First-principles data

r2SCAN run on Ti2NiIr2AuAl2 (P-4m2), 193Ir Mössbauer spectrum finished: ⟨δ⟩ relative to Ir metal = 0.69 mm/s
r2SCAN run on Ir5Pt intermetallic (No. 123), Ir-193 Mossbauer data finished: ⟨δ⟩ relative to Ir metal = -0.05 mm/s
r2SCAN run on Sr2Ir4ZnSn3 intermetallic (No. 115), Ir-193 Mossbauer data finished: ⟨δ⟩ relative to Ir metal = -0.13 mm/s
r2SCAN run on CaIrIn intermetallic (No. 189), Ir-193 Mossbauer data finished: ⟨δ⟩ relative to Ir metal = 0.98 mm/s
r2SCAN run on Ti6Ir5Cu intermetallic (No. 65), Ir-193 Mossbauer data finished: ⟨δ⟩ relative to Ir metal = 1.55 mm/s
r2SCAN run on lanthanum iridium boride (La2Ir5B2) (No. 166), Ir-193 Mossbauer data finished: ⟨δ⟩ relative to Ir metal = 0.31 mm/s
r2SCAN run on yttrium iron iridium phosphide (Y2FeIr3P4) (No. 115), Ir-193 Mossbauer data finished: ⟨δ⟩ relative to Ir metal = 0.41 mm/s
r2SCAN run on Nb2Ir9Cu intermetallic (No. 123), Ir-193 Mossbauer data finished: ⟨δ⟩ relative to Ir metal = 0.46 mm/s
r2SCAN run on strontium iridium oxide (Sr7Ir4O15) (No. 4), Ir-193 Mossbauer data finished: ⟨δ⟩ relative to Ir metal = -0.79 mm/s
r2SCAN run on Sc6Ir5Pt (Cmmm), 193Ir Mössbauer spectrum finished: ⟨δ⟩ relative to Ir metal = 1.20 mm/s
r2SCAN run on CoRuIr3 intermetallic (No. 12), Ir-193 Mossbauer data finished: ⟨δ⟩ relative to Ir metal = 0.44 mm/s
r2SCAN run on Co2RhIr9 intermetallic (No. 123), Ir-193 Mossbauer data finished: ⟨δ⟩ relative to Ir metal = 0.35 mm/s